Calculated properties

HSE06 run on CaCuAs in P6_3/mmc (remark: doubtful) finished: calculated band gap = 0.63 eV
HSE06 run on LaYCu2Se4 in P-3m1 finished: calculated band gap = 2.63 eV